DFT results

HSE06+D3(BJ) predicts that an atomically thin sheet of LaAt3 [Cmcm] (2 monolayers) has a conduction band minimum below the vacuum level of 3.54 eV. DFT-HSE06 gives the (100) surface of Cs3AuGe4 [Pmmn] (10.7 Å film) a calculated smallest direct gap of 0.556 eV. DFT-r2SCAN gives a neutral antimony-on-arsenic antisite (Sb_As) (site 3 of 3) in Ga7P3As3Sb [Cm] (pure-element reservoirs, 42-atom supercell) a formation energy E_f of 0.76 eV. DFT-PBEsol predicts that LaCo2As2(101) [I4/mmm] (3.7 Å slab) has a density of states within about 0.2 eV of the Fermi energy of 0.934 states/eV per atom, a spin polarisation of the electronic states near the Fermi level of -67.69 % and a maximum atom-resolved spin moment of 0.409 μB. HISS predicts that TaNb14Rh [P4/mmm] has a density of states within about 0.4 eV of the Fermi energy of 0.959 states/eV per atom. MACE-MPA-0 (machine-learned potential) predicts that ordered Sn0.8Ge0.2Se [I4] has a C11 of 97.35 GPa, a C12 of 28.37 GPa, a C13 of 14.52 GPa, a C33 of 93.77 GPa and a C44 of -4.33 GPa. DFT-r2SCAN gives WRu3CoSi5 [P4mm] a density of states within about 0.2 eV of the Fermi energy of 0.455 states/eV per atom. DFT-PBEsol predicts that WCo5Al4(101) [P4/mmm] (10.9 Å slab) has a surface energy per unit area of 3.16 J/m2. HLE17 gives Ag2PdSn [P-6m2] a density of states within about 0.2 eV of the Fermi energy of 0.376 states/eV per atom and an average vF of 9.021 10⁵ m/s. HSE12s predicts that Mo2Al(10-11) [P-3m1] (6.6 Å slab) has a calculated E_gap of 0.00 eV. HSE12 gives Ta2WAu [Ama2] a calculated E_gap of 0.00 eV. DFT-r2SCAN gives substitutional nickel on the copper site (Ni_Cu) in BaCu2Ga5 [Immm] (1/8 substitution) a length of lattice vector a of 4.159 Å, a lattice parameter b of 7.098 Å, a lattice constant c of 10.09 Å, a mean dopant-site bond length (CN = 7) of 2.467 Å and a ΔV/V (per-atom volumes) of -0.489 %. DFT-PBEsol predicts that ordered V2In0.5Ga0.5C [P-6m2] has a V/N of 12.3 Å3/atom. DFT-HSE06 predicts that Ag2CdI4 [I-42m] has a length of lattice vector a of 9.352 Å, a lattice parameter b of 9.352 Å, a lattice constant c of 12.81 Å, a D_calc of 4.954 g/cm3, a ⟨dNN⟩ of 2.834 Å and an average distance d_avg from Ag to the 4 nearest atoms of 2.864 Å. r²SCAN+SOC gives the (110) surface of TaPd [P4/mmm] (11.8 Å film) a surface energy per unit area of 2.51 J/m2. PBEsol+DMFT gives Pd2Ni2Zn3(001) [R-3m] (12.0 Å slab) a maximum dynamically screened moment of a d shell in the paramagnetic state of 0.189 μB, a maximum short-time (τ = 0) d-shell moment of 0.941 μB and a quasiparticle mass enhancement of 1.500. DFT (LDA) gives Ti3O4 [Fmmm] a density of states within about 0.4 eV of the Fermi energy of 0.395 states/eV per atom. PET-MAD-S 1.6 (machine-learned potential) predicts that MgLuScB6 [P-6m2] has a shear sound speed (polycrystalline) of 4.982 km/s and a θD^el of 749.1 K. DFT-r2SCAN gives ordered MgS0.2Te0.8 [I-4m2] a hole effective mass (harmonic mean over directions) of 0.535 m0. HISS predicts that Sc5ZrRu6(001) [Immm] (6.7 Å slab) has an E_vac − EF of 4.26 eV. SCAN+rVV10 gives a neutral vacant nickel site (Va_Ni) in CaNi2Ga [P63/mmc] (pure-element reservoirs, 32-atom supercell) (remark: doubtful: it includes the strain energy of another functional's geometry) a formation energy E_f of 0.83 eV. DFT-HSE06 gives substitutional carbon on the nitrogen site (C_N) (site 2 of 3) in Hf3Zr4N7 [R3] (1/14 substitution) (remark: doubtful: it includes the strain energy of another functional's geometry) a substitution energy of 1.15 eV. PBEsol+SOC gives Ti3Au4Al [I4/mmm] a magnetic moment of 0.23 Bohr magnetons per atom. PET-OMAD-S (machine-learned potential) gives Y2VIr3 [R-3m] a polycrystalline shear modulus in the Voigt-Reuss-Hill approximation of 72.25 GPa, a Young's modulus (Voigt–Reuss–Hill average) of 190.6 GPa, a C11 of 305.3 GPa, a C12 of 97.91 GPa, a C13 of 116.4 GPa and a C33 of 304.4 GPa. In the lab, Cu0.8Au0.2 (alloy) shows a mean surface energy of 1.16 J/m² (1123 K). PET-OMat-S (machine-learned potential) gives AuCu4(110) [I4/mmm] (7.7 Å slab) a surface energy per unit area of 1.32 J/m2. DFT-HSE06 predicts that ordered Rb0.5K0.5Na0.5Li0.5Te [Pmm2] has a D_calc of 3.323 g/cm3, a ⟨dNN⟩ of 3.238 Å, an average distance d_avg from K to the 9 nearest atoms of 3.709 Å and an average distance d_avg from Rb to the 9 nearest atoms of 3.722 Å. r²SCAN+D3(BJ) gives V substituting for Si in β-MoSi2 [P6222] (1 in 18) a substitution energy of 1.32 eV. PET-MAD-S 1.6 (machine-learned potential) predicts that RaPtCl6 [R-3m] has a V/N of 27.3 Å3/atom. SCAN gives substitutional silicon on the gallium site (Si_Ga) in Ga2AlAs3 [I-4m2] (doped at 1 in 10, biaxially strained by -1.2% in the (001) plane) (remark: doubtful: it includes the strain energy of another functional's geometry) a substitution energy of 1.66 eV. MACE-MPA-0+D3(BJ) (machine-learned potential) gives Ca2Ti3PbO10 [P-1] a compression modulus of 105 GPa. OFR2 predicts that a neutral vacant yttrium site (Va_Y) (next to 4 Se and 2 Te) in ordered YTe0.5Se0.5 [P4mm] (pure-element reservoirs, 32-atom supercell) (remark: doubtful: it includes the strain energy of another functional's geometry) has a formation energy E_f of 1.22 eV. r²SCAN+SOC predicts that Ti2Ag [I4/mmm] has a density of states within about 0.2 eV of the Fermi energy of 0.612 states/eV per atom and an average vF of 3.656 10⁵ m/s.